First-principles data

Within r²SCAN+rVV10, the reaction Al-O + HBr → Al-Br + H-O of one molecule with one Al-O bond in amorphous-phase Al2SiO5 (at one 1.92 Å bond picked for a low transition state and for a low product, with the attacked Al bonded to 5 O, and the leaving O to 3 Al at angles of 124° and 127° to the bond, with the molecule beside it, before it reacts) (remark: a learned potential made the glass) is found to have an Al–O distance (attacked atom to leaving atom) of 1.92 Å, a distance from the molecule-derived Br to the attacked Al site of 3.57 Å, a d(Br_molecule–H_transferred) of 1.50 Å and an O(leaving)–H(transferred) distance of 3.89 Å.